Relaxed structures from a DFT study of Mg on Ga's site next to interstitial H in GaAs (F-43m)

They can include metastable forms and reference structures, such as a clean host or a free molecule. Learned potentials proposed many of the starting structures, and made any amorphous part.

A periodic cell (As128Ga127HMg, charge -2), relaxed in DD-r2SCAN (8.6% exact exchange):
257
Lattice="-11.3152 11.3152 11.3152 11.3152 -11.3152 11.3152 11.3152 11.3152 -11.3152" pbc="T T T"
As 12.71 9.906 -9.895
Ga 11.327 8.461 -8.451
Mg 8.577 11.457 -8.344
H 9.727 12.708 -7.093
As 9.965 9.807 -7.003
Ga 8.823 13.694 -6.107
Ga 11.32 5.658 -5.651
Ga 8.517 8.462 -5.64
Ga 14.161 8.467 -5.648
Ga 11.332 11.257 -5.627
Ga 5.707 16.915 -5.588
As 7.069 9.907 -4.258
As 7.077 4.248 -4.249
As 12.731 4.237 -4.238
As 9.904 7.045 -4.209
As 4.203 12.75 -4.185
As 9.94 12.674 -4.191
Ga 5.707 14.213 -2.886
Ga 16.978 2.818 -2.817
Ga 8.491 5.643 -2.811
Ga 2.834 5.665 -2.836
Ga 14.149 5.65 -2.821
Ga 5.665 8.501 -2.841
Ga 11.328 8.48 -2.823
Ga 2.804 11.329 -2.805
Ga 8.472 11.31 -2.818
Ga 2.831 16.981 -2.82
As 18.384 1.412 -1.401
As 4.259 4.25 -1.43
As 9.9 4.229 -1.4
As 15.559 4.237 -1.408
As 7.072 7.076 -1.417
As 12.734 7.064 -1.403
As 4.242 9.906 -1.417
As 9.9 9.892 -1.412
As 1.392 12.735 -1.394
As 7.056 12.744 -1.426
As 4.25 15.557 -1.422
As 1.41 18.392 -1.409
Ga 5.65 0 0.001
Ga 2.846 2.838 -0.019
Ga 8.483 2.82 0.008
Ga 14.135 2.817 -0.003
Ga 16.98 5.644 0.015
Ga 0.013 5.662 -0.006
Ga 5.662 5.664 -0.004
Ga 11.316 5.651 0.008
Ga 2.834 8.493 -0.004
Ga 8.49 8.483 0.001
Ga -0.012 11.318 0.012
Ga 5.659 11.328 -0.011
Ga 11.314 11.314 -0.005
Ga 8.485 14.142 -0.016
Ga 2.833 14.153 -0.006
Ga -0.009 16.983 0.008
Ga 2.813 19.815 0.014
As 7.069 -1.416 1.414
As 18.416 -1.394 1.435
As 4.238 1.413 1.414
As 9.9 1.41 1.419
As 15.545 1.414 1.399
As 7.069 4.243 1.416
As 12.73 4.243 1.419
As 18.384 4.228 1.421
As 1.464 4.271 1.388
As 4.257 7.088 1.413
As 9.898 7.069 1.419
As 15.557 7.069 1.42
As 1.412 9.901 1.415
As 7.076 9.91 1.408
As -1.423 12.734 1.422
As 4.241 12.731 1.413
As 1.416 15.56 1.413
As 7.069 15.558 1.407
As 4.239 18.388 1.415
Ga 5.65 -2.828 2.83
Ga 2.808 0.007 2.837
Ga 8.481 -0.001 2.828
Ga 14.149 0.001 2.83
Ga 5.648 2.829 2.828
Ga 11.317 2.828 2.832
Ga 0.017 2.859 2.771
Ga 16.888 2.875 2.843
Ga 2.844 5.674 2.82
Ga 8.483 5.656 2.833
Ga 14.12 5.681 2.843
Ga -0.001 8.481 2.828
Ga 5.667 8.499 2.826
Ga 11.303 8.498 2.832
Ga -2.828 11.312 2.834
Ga 2.828 11.317 2.827
Ga 8.487 11.32 2.826
Ga 5.665 14.138 2.825
Ga 0.001 14.15 2.829
Ga -2.83 16.989 2.83
Ga 2.845 16.956 2.833
As 18.384 -4.231 4.242
As 4.238 -1.416 4.243
As 9.9 -1.41 4.24
As 15.545 -1.43 4.243
As 1.389 1.412 4.241
As 7.066 1.413 4.242
As 12.73 1.417 4.246
As 4.237 4.244 4.244
As 9.898 4.243 4.246
As -1.375 4.295 4.188
As 1.418 7.074 4.244
As 7.069 7.074 4.245
As 12.707 7.091 4.249
As -1.416 9.896 4.245
As 4.245 9.905 4.243
As 9.893 9.908 4.248
As -4.241 12.731 4.241
As 1.412 12.73 4.244
As 7.074 12.727 4.245
As 4.256 15.544 4.245
As -1.413 15.565 4.242
As 1.446 18.357 4.248
As 18.136 1.43 4.259
As 15.519 4.301 4.264
As -4.259 7.06 4.258
Ga 16.978 -5.646 5.647
Ga 8.483 -2.822 5.649
Ga 14.135 -2.832 5.646
Ga 2.81 2.813 5.642
Ga 5.648 -0.002 5.659
Ga 11.317 0.003 5.657
Ga 16.888 0.014 5.704
Ga 8.481 2.826 5.655
Ga 14.145 2.835 5.664
Ga -0.013 5.666 5.659
Ga 5.651 5.656 5.657
Ga 11.309 5.661 5.665
Ga -2.83 8.47 5.656
Ga 2.828 8.487 5.653
Ga 8.481 8.489 5.664
Ga 14.148 8.48 5.667
Ga -5.65 11.311 5.652
Ga -0.003 11.311 5.656
Ga 5.659 11.315 5.662
Ga -2.826 14.148 5.653
Ga 2.831 14.139 5.661
As -4.119 4.124 6.954
As 7.077 -7.078 7.077
As 12.731 -7.068 7.066
As 4.259 -4.259 7.079
As 9.9 -4.23 7.059
As 15.559 -4.237 7.066
As 1.464 -1.441 7.1
As 7.069 -1.414 7.072
As 12.73 -1.41 7.072
As 4.237 1.415 7.073
As 9.898 1.417 7.072
As 1.404 4.236 7.065
As 7.068 4.239 7.068
As 12.724 4.25 7.079
As -7.066 7.064 7.071
As -1.434 7.059 7.087
As 4.237 7.071 7.072
As 9.896 7.075 7.076
As -4.246 9.893 7.072
As 1.407 9.896 7.07
As 7.069 9.902 7.079
As -7.059 12.731 7.058
As -1.42 12.727 7.069
As 4.242 12.727 7.076
Ga -2.91 5.607 8.437
Ga 11.32 -8.48 8.488
Ga 8.491 -5.64 8.472
Ga 5.661 -2.833 8.494
Ga 11.316 -2.821 8.48
Ga 2.844 -0.009 8.503
Ga 8.483 0.003 8.485
Ga -0.013 2.83 8.496
Ga 5.651 2.827 8.485
Ga 11.309 2.836 8.49
Ga 2.815 5.649 8.478
Ga 8.478 5.655 8.484
Ga -5.666 8.48 8.493
Ga -0.014 8.475 8.481
Ga 5.65 8.484 8.492
Ga 11.306 8.494 8.497
Ga -8.47 11.319 8.47
Ga -2.834 11.309 8.484
Ga 2.823 11.306 8.485
Ga 8.486 11.316 8.503
Ga -5.648 14.147 8.475
Ga -0.005 14.138 8.485
As 9.904 -7.038 9.874
As 7.072 -4.247 9.905
As 12.734 -4.233 9.893
As 4.257 -1.417 9.917
As 9.898 -1.41 9.899
As 1.418 1.414 9.903
As 7.069 1.416 9.904
As 4.237 4.242 9.9
As 9.896 4.247 9.904
As -1.434 4.257 9.889
As -4.244 7.068 9.897
As 1.408 7.069 9.898
As 7.071 7.064 9.893
As -7.077 9.901 9.902
As -1.419 9.898 9.9
As 4.236 9.905 9.899
As 9.897 9.899 9.912
As -9.869 12.733 9.871
As -4.245 12.727 9.9
As 1.404 12.724 9.895
Ga 11.327 -11.28 11.291
Ga 8.517 -8.47 11.291
Ga 2.834 -2.834 11.323
Ga 8.49 -2.829 11.313
Ga 5.667 -0.004 11.328
Ga 2.828 2.824 11.317
Ga 8.481 2.835 11.318
Ga -5.666 5.664 11.309
Ga -0.014 5.651 11.305
Ga 5.65 5.663 11.313
Ga -2.839 8.481 11.31
Ga 2.829 8.481 11.311
Ga 8.443 8.502 11.332
Ga -0.004 11.309 11.315
Ga 5.676 11.277 11.342
As 9.965 -9.832 12.636
As 9.9 -4.241 12.721
As 1.412 -1.414 12.73
As 7.076 -1.421 12.739
As -1.416 1.416 12.725
As 4.245 1.414 12.734
As 1.407 4.241 12.725
As 7.069 4.25 12.731
As -1.419 7.071 12.727
As 4.236 7.07 12.734
As 9.897 7.083 12.729
As 1.413 9.899 12.728
Ga 8.472 -5.647 14.139
Ga 2.828 -0.002 14.147
Ga -0.003 2.827 14.14
Ga 5.658 2.833 14.144
Ga -2.834 5.655 14.139
Ga 2.823 5.655 14.136
Ga -0.004 8.486 14.138
Ga 5.676 8.513 14.106
Ga 5.659 -2.84 14.157
As 4.241 -1.416 15.56
As 1.412 1.415 15.559
As -1.42 4.24 15.556
As 4.242 4.247 15.556
As -4.245 7.071 15.557
As 1.404 7.065 15.554
Ga 0.001 0 16.98
Ga -2.826 2.824 16.978
Ga 2.831 2.832 16.969
Ga -5.648 5.646 16.976
Ga -0.005 5.656 16.968
As 1.416 -1.417 18.389
As -1.413 1.413 18.394

A periodic cell (As128Ga127HMg), relaxed in r2SCAN:
257
Lattice="-11.3358 11.3358 11.3358 11.3358 -11.3358 11.3358 11.3358 11.3358 -11.3358" pbc="T T T"
Mg 11.076 11.077 -11.004
Ga 11.378 8.47 -8.467
Ga 8.47 11.378 -8.467
As 7.089 7.089 -7.088
As 9.923 9.923 -7.097
As 12.761 7.049 -7.046
As 7.048 12.761 -7.046
Ga 5.672 5.673 -5.672
Ga 8.508 8.509 -5.675
Ga 14.174 8.494 -5.653
Ga 11.331 11.331 -5.666
Ga 8.493 14.175 -5.654
Ga 11.335 5.647 -5.645
Ga 5.647 11.336 -5.645
As 7.087 4.255 -4.253
As 4.255 7.088 -4.253
As 9.917 7.086 -4.251
As 7.085 9.918 -4.251
As 12.754 4.237 -4.236
As 18.42 4.249 -4.25
As 15.591 7.078 -4.24
As 12.751 9.917 -4.248
As 4.237 12.755 -4.236
As 9.916 12.752 -4.248
As 4.248 18.421 -4.25
Ga 5.679 2.835 -2.836
Ga 11.336 2.826 -2.825
Ga 17.003 2.831 -2.831
Ga 2.834 5.679 -2.836
Ga 8.504 5.671 -2.834
Ga 14.169 5.663 -2.828
Ga 5.671 8.504 -2.834
Ga 11.334 8.5 -2.833
Ga 2.826 11.336 -2.825
Ga 8.499 11.335 -2.833
Ga 5.663 14.17 -2.828
Ga 2.831 17.004 -2.831
As 7.087 1.417 -1.417
As 12.755 1.414 -1.413
As 18.419 1.417 -1.415
As 4.249 4.25 -1.416
As 15.587 4.249 -1.414
As 9.918 4.251 -1.416
As 1.416 7.088 -1.417
As 7.084 7.084 -1.416
As 12.751 7.084 -1.416
As 4.25 9.918 -1.416
As 9.915 9.916 -1.417
As 1.414 12.755 -1.413
As 7.083 12.751 -1.416
As 4.249 15.587 -1.414
As 1.416 18.42 -1.415
Ga 11.336 0.003 0.001
Ga 17.007 -0.003 0.005
Ga 8.502 2.836 0.002
Ga 14.172 2.832 0.003
Ga 19.8 2.859 0.016
Ga 5.67 5.671 0.002
Ga 11.335 5.667 0.001
Ga 2.835 8.503 0.002
Ga 8.5 8.501 0.002
Ga 0.002 11.336 0.001
Ga 5.666 11.336 0.001
Ga 11.332 11.332 -0.001
Ga 2.831 14.172 0.003
Ga -0.003 17.008 0.005
Ga 2.858 19.8 0.016
Ga 2.867 2.867 0.079
As 7.082 -1.418 1.42
As 12.755 -1.41 1.412
As 18.435 -1.411 1.417
As 4.255 1.393 1.442
As 9.917 1.416 1.416
As 15.588 1.417 1.42
As 7.081 4.248 1.418
As 12.752 4.249 1.417
As 1.392 4.256 1.442
As -1.418 7.083 1.42
As 4.247 7.082 1.418
As 9.917 7.083 1.417
As 1.415 9.917 1.416
As 7.083 9.917 1.417
As 12.748 9.921 1.417
As 9.92 12.749 1.417
As -1.411 12.756 1.412
As 4.248 12.753 1.417
As 1.416 15.589 1.42
As -1.412 18.436 1.417
As 1.534 -1.505 1.511
As -1.506 1.535 1.511
Ga 5.67 -2.838 2.841
Ga 11.333 -2.82 2.822
Ga 17.013 -2.826 2.829
Ga 8.499 0.001 2.835
Ga 14.171 0.001 2.837
Ga 5.669 2.834 2.843
Ga 11.336 2.829 2.83
Ga 16.997 2.839 2.84
Ga -2.839 5.671 2.841
Ga 2.833 5.67 2.843
Ga 8.5 5.666 2.833
Ga 14.167 5.668 2.833
Ga 0.001 8.5 2.835
Ga 5.665 8.5 2.833
Ga 11.334 8.501 2.834
Ga -2.821 11.334 2.821
Ga 2.828 11.336 2.83
Ga 8.501 11.334 2.834
Ga 0.001 14.172 2.837
Ga 5.668 14.167 2.833
Ga -2.826 17.013 2.829
Ga 2.838 16.998 2.84
Ga 2.859 -0.027 2.89
Ga -0.028 2.86 2.89
As 12.756 -4.231 4.23
As 9.918 -1.414 4.25
As 9.916 4.241 4.242
As 7.082 7.082 4.249
As 12.749 7.081 4.248
As -1.415 9.918 4.25
As 4.241 9.917 4.242
As 7.081 12.75 4.248
As -4.231 12.756 4.23
As 7.089 -4.254 4.255
As 4.284 -1.426 4.293
As 15.588 -1.417 4.252
As 1.415 1.416 4.26
As 7.086 1.414 4.257
As 12.752 1.417 4.252
As 4.248 4.249 4.255
As -1.427 4.284 4.293
As 15.58 4.255 4.255
As -4.254 7.09 4.255
As 1.414 7.086 4.257
As 9.917 9.917 4.251
As 1.416 12.753 4.252
As -1.417 15.589 4.252
As 4.254 15.581 4.255
Ga 5.668 -5.67 5.67
Ga 8.502 -2.831 5.669
Ga 14.17 -2.831 5.666
Ga 5.686 -0.001 5.693
Ga 11.335 0.001 5.668
Ga 2.831 2.831 5.674
Ga 8.502 2.832 5.669
Ga 14.166 2.835 5.671
Ga -5.67 5.669 5.67
Ga -0.002 5.687 5.693
Ga 5.666 5.667 5.67
Ga 11.333 5.654 5.655
Ga -2.831 8.503 5.669
Ga 2.832 8.503 5.669
Ga 8.498 8.499 5.667
Ga 14.169 8.496 5.662
Ga 0.001 11.335 5.668
Ga 5.653 11.333 5.655
Ga -2.831 14.17 5.666
Ga 2.834 14.167 5.671
Ga 8.495 14.17 5.662
As 9.918 -4.248 7.083
As 7.098 -1.418 7.101
As 12.752 -1.416 7.085
As 4.251 1.416 7.09
As 9.92 1.418 7.087
As 7.082 4.246 7.084
As -4.258 4.256 7.096
As 1.416 4.252 7.09
As 12.751 4.251 7.085
As -1.419 7.099 7.101
As 4.246 7.083 7.084
As 9.917 7.063 7.063
As -4.248 9.919 7.083
As 1.417 9.921 7.087
As 7.063 9.918 7.063
As 12.743 9.908 7.076
As 9.907 12.744 7.076
As -1.417 12.753 7.085
As 4.251 12.751 7.085
Ga 8.498 -5.664 8.5
Ga 5.67 -2.834 8.507
Ga 11.335 -2.832 8.5
Ga 2.832 -0.002 8.503
Ga 8.51 0.001 8.511
Ga -0.002 2.833 8.503
Ga 5.666 2.832 8.505
Ga 11.335 2.837 8.503
Ga -2.834 5.67 8.507
Ga 2.832 5.667 8.505
Ga 8.499 5.664 8.498
Ga -5.665 8.498 8.5
Ga 0.001 8.511 8.511
Ga 5.663 8.5 8.498
Ga 11.317 8.475 8.491
Ga -2.833 11.335 8.5
Ga 2.836 11.335 8.503
Ga 8.475 11.317 8.491
As 9.856 9.857 9.843
As 9.91 -7.082 9.922
As 7.083 -4.25 9.922
As 4.25 -1.417 9.92
As 9.923 -1.419 9.924
As 1.411 1.412 9.919
As 7.087 1.418 9.921
As 4.24 4.24 9.92
As -1.417 4.25 9.92
As 9.919 4.254 9.919
As -4.251 7.084 9.922
As 1.417 7.087 9.921
As 7.056 7.056 9.913
As -7.083 9.911 9.922
As -1.419 9.924 9.924
As 4.253 9.92 9.919
Ga 5.65 -5.652 11.338
Ga 11.334 -5.664 11.332
Ga 2.827 -2.828 11.335
Ga 8.503 -2.836 11.337
Ga 5.669 -0.001 11.335
Ga -2.829 2.827 11.335
Ga 2.826 2.827 11.335
Ga 8.503 2.837 11.335
Ga -5.652 5.65 11.338
Ga -0.001 5.67 11.335
Ga 5.652 5.652 11.336
Ga -2.836 8.503 11.337
Ga 2.836 8.504 11.335
Ga 8.477 8.478 11.3
Ga -5.665 11.334 11.332
As 7.056 -7.056 12.757
As 4.238 -4.24 12.753
As 7.086 -1.418 12.751
As 4.252 1.417 12.751
As -4.241 4.239 12.753
As 1.417 4.253 12.751
As 7.089 4.255 12.751
As -7.056 7.057 12.757
As -1.418 7.087 12.752
As 4.255 7.09 12.751
Ga 5.667 -2.834 14.167
Ga 2.836 -0.001 14.165
Ga -0.001 2.837 14.165
Ga 5.674 2.836 14.161
Ga -2.835 5.668 14.167
Ga 2.836 5.675 14.161
As 4.251 -1.419 15.582
As 1.418 1.418 15.579
As -1.419 4.252 15.582
As 4.259 4.259 15.574
Ga 0.002 0.003 16.995
Ga 5.702 -0.007 16.966
Ga 2.84 2.841 16.979
Ga -0.007 5.703 16.966
As 4.303 1.429 18.363
As 1.428 4.304 18.363
Ga 2.929 -0.04 19.731
Ga -0.04 2.929 19.731
As 1.621 1.622 20.999
H 0.622 0.622 21.533

A periodic cell (As128Ga127HMg, charge -2), relaxed in r2SCAN:
257
Lattice="-11.3358 11.3358 11.3358 11.3358 -11.3358 11.3358 11.3358 11.3358 -11.3358" pbc="T T T"
As 12.733 9.924 -9.913
Ga 11.348 8.476 -8.466
Mg 8.594 11.481 -8.356
H 9.739 12.732 -7.105
As 9.982 9.825 -7.017
Ga 8.835 13.72 -6.117
Ga 11.341 5.669 -5.661
Ga 8.533 8.477 -5.651
Ga 11.353 11.277 -5.636
Ga 5.718 16.945 -5.598
As 7.09 4.256 -4.257
As 7.082 9.925 -4.267
As 12.755 4.245 -4.246
As 9.923 7.058 -4.217
As 9.958 12.697 -4.199
As 4.211 12.773 -4.192
Ga 5.718 14.239 -2.892
Ga 17.009 2.823 -2.822
Ga 2.839 5.675 -2.841
Ga 8.506 5.653 -2.816
Ga 14.175 5.66 -2.826
Ga 5.676 8.517 -2.847
Ga 11.349 8.495 -2.828
Ga 2.809 11.35 -2.81
Ga 8.488 11.331 -2.822
Ga 2.836 17.012 -2.825
As 18.418 1.415 -1.403
As 9.918 4.237 -1.403
As 15.587 4.245 -1.41
As 4.267 4.257 -1.432
As 7.085 7.089 -1.42
As 12.757 7.076 -1.406
As 4.25 9.925 -1.42
As 9.919 9.91 -1.414
As 1.395 12.759 -1.397
As 7.069 12.768 -1.429
As 4.258 15.585 -1.425
As 1.412 18.425 -1.412
Ga 5.661 0 0.001
Ga 2.851 2.843 -0.019
Ga 8.499 2.825 0.008
Ga 14.161 2.822 -0.003
Ga 0.013 5.673 -0.006
Ga 5.672 5.675 -0.004
Ga 11.337 5.661 0.009
Ga 17.012 5.654 0.015
Ga 2.839 8.509 -0.005
Ga 8.506 8.499 0.001
Ga -0.013 11.339 0.012
Ga 5.669 11.349 -0.011
Ga 11.335 11.334 -0.005
Ga 2.838 14.179 -0.006
Ga 8.501 14.168 -0.016
Ga -0.009 17.015 0.009
Ga 2.818 19.851 0.014
As 18.452 -1.394 1.441
As 4.245 1.416 1.416
As 9.918 1.413 1.422
As 15.573 1.416 1.401
As 18.418 4.234 1.424
As 1.467 4.279 1.391
As 7.081 4.251 1.418
As 12.753 4.25 1.422
As 4.265 7.101 1.415
As 9.916 7.082 1.422
As 15.586 7.081 1.423
As 1.415 9.919 1.418
As 7.089 9.928 1.41
As -1.425 12.757 1.425
As 4.249 12.754 1.415
As 1.419 15.589 1.415
As 7.082 15.586 1.409
As 4.246 18.422 1.418
Ga 5.661 -2.833 2.835
Ga 2.813 0.007 2.842
Ga 8.496 -0.001 2.833
Ga 14.174 0 2.835
Ga 5.658 2.834 2.833
Ga 11.337 2.833 2.838
Ga 0.017 2.865 2.775
Ga 16.917 2.881 2.849
Ga 2.849 5.684 2.825
Ga 8.499 5.666 2.838
Ga 14.145 5.692 2.848
Ga -0.001 8.497 2.833
Ga 5.678 8.515 2.831
Ga 11.323 8.513 2.837
Ga -2.833 11.333 2.839
Ga 2.833 11.338 2.833
Ga 8.503 11.341 2.831
Ga 0.001 14.176 2.834
Ga 5.676 14.164 2.83
Ga -2.835 17.02 2.835
Ga 2.851 16.987 2.838
As 18.418 -4.238 4.249
As 9.918 -1.413 4.247
As 1.391 1.414 4.248
As 7.078 1.415 4.25
As -1.378 4.303 4.196
As -4.249 12.754 4.249
As -1.415 15.593 4.25
As 4.245 -1.418 4.25
As 15.573 -1.433 4.251
As 12.753 1.419 4.253
As 18.167 1.431 4.266
As 4.245 4.251 4.252
As 9.917 4.25 4.254
As 15.546 4.309 4.272
As -4.267 7.072 4.266
As 1.421 7.087 4.251
As 7.082 7.087 4.253
As 12.73 7.105 4.257
As -1.419 9.914 4.253
As 4.253 9.923 4.251
As 9.911 9.927 4.256
As 1.415 12.753 4.252
As 7.087 12.75 4.253
As 4.264 15.572 4.253
As 1.449 18.391 4.255
Ga 17.009 -5.656 5.657
Ga 2.851 -2.853 5.678
Ga 8.499 -2.827 5.659
Ga 14.161 -2.837 5.656
Ga 5.658 -0.002 5.669
Ga 11.337 0.003 5.667
Ga 16.917 0.014 5.715
Ga 2.814 2.818 5.652
Ga 8.497 2.831 5.665
Ga 14.17 2.84 5.674
Ga -0.013 5.677 5.669
Ga 5.661 5.666 5.667
Ga 11.33 5.671 5.675
Ga -2.835 8.486 5.667
Ga 2.833 8.503 5.663
Ga 8.497 8.504 5.674
Ga 14.174 8.495 5.677
Ga -5.66 11.332 5.663
Ga -0.003 11.332 5.666
Ga 5.669 11.335 5.673
Ga -2.831 14.174 5.663
Ga 2.836 14.165 5.671
As -4.124 4.128 6.963
As 7.09 -7.092 7.091
As 12.755 -7.08 7.079
As 4.267 -4.267 7.092
As 9.918 -4.237 7.072
As 15.587 -4.245 7.079
As 1.467 -1.444 7.113
As 7.081 -1.416 7.085
As 12.753 -1.413 7.085
As 4.245 1.418 7.086
As 9.916 1.419 7.085
As 1.406 4.244 7.078
As 7.081 4.247 7.081
As 12.747 4.258 7.092
As -7.078 7.076 7.084
As -1.437 7.072 7.1
As 4.245 7.083 7.085
As 9.914 7.088 7.09
As -4.254 9.911 7.084
As 1.41 9.914 7.083
As 7.082 9.92 7.093
As 4.25 12.75 7.089
As -7.072 12.755 7.071
As -1.422 12.75 7.082
Ga 11.341 -8.495 8.503
Ga 8.506 -5.65 8.487
Ga 5.672 -2.839 8.509
Ga 11.337 -2.826 8.495
Ga 2.849 -0.01 8.519
Ga 8.499 0.003 8.501
Ga -0.013 2.835 8.511
Ga 5.661 2.832 8.501
Ga 11.33 2.841 8.506
Ga -2.915 5.616 8.451
Ga 2.82 5.659 8.494
Ga 8.493 5.665 8.5
Ga -5.676 8.495 8.509
Ga -0.014 8.491 8.496
Ga 5.66 8.499 8.508
Ga 11.326 8.51 8.513
Ga -8.485 11.34 8.486
Ga -2.839 11.33 8.499
Ga 2.828 11.327 8.5
Ga 8.501 11.337 8.519
Ga -5.658 14.173 8.49
Ga -0.005 14.164 8.501
As 9.923 -7.051 9.892
As 7.085 -4.255 9.924
As 12.757 -4.24 9.911
As 4.265 -1.419 9.936
As 9.916 -1.412 9.917
As 1.421 1.417 9.921
As 7.082 1.418 9.922
As -1.437 4.265 9.906
As 4.245 4.25 9.918
As 9.914 4.255 9.922
As -4.251 7.08 9.915
As 1.411 7.082 9.916
As 7.084 7.077 9.912
As -7.09 9.919 9.92
As -1.422 9.916 9.918
As 4.244 9.923 9.918
As 9.915 9.918 9.931
As 1.406 12.748 9.913
As -9.887 12.757 9.889
As -4.253 12.751 9.918
Ga 11.348 -11.3 11.311
Ga 8.533 -8.485 11.311
Ga 2.839 -2.839 11.344
Ga 8.506 -2.834 11.333
Ga 5.678 -0.004 11.349
Ga 2.833 2.829 11.337
Ga 8.497 2.84 11.339
Ga -5.676 5.674 11.329
Ga -0.014 5.662 11.325
Ga 5.66 5.673 11.333
Ga -2.844 8.496 11.33
Ga 2.834 8.497 11.331
Ga -0.004 11.329 11.336
Ga 8.458 8.519 11.353
Ga 5.687 11.297 11.363
As 9.982 -9.851 12.659
As 9.919 -4.249 12.744
As -1.419 1.418 12.748
As 1.41 4.248 12.748
As 1.415 -1.417 12.753
As 7.089 -1.424 12.762
As 4.253 1.416 12.758
As 7.082 4.258 12.754
As -1.422 7.084 12.75
As 4.244 7.083 12.758
As 9.915 7.096 12.752
As -4.254 9.917 12.752
As 1.416 9.917 12.751
Ga 5.687 8.529 14.132
Ga 8.488 -5.657 14.165
Ga 5.669 -2.845 14.183
Ga 2.833 -0.002 14.173
Ga -0.003 2.832 14.166
Ga 5.669 2.838 14.17
Ga -2.839 5.665 14.165
Ga 2.828 5.666 14.161
Ga -0.004 8.501 14.164
As 4.249 -1.419 15.588
As 1.415 1.417 15.587
As -1.422 4.247 15.585
As 4.25 4.255 15.584
As -4.253 7.084 15.585
As 1.406 7.078 15.582
Ga 0.001 0 17.011
Ga -2.831 2.829 17.009
Ga 2.836 2.837 16.999
Ga -5.658 5.656 17.007
Ga -0.005 5.666 16.999
As 1.419 -1.419 18.423
As -1.415 1.415 18.428
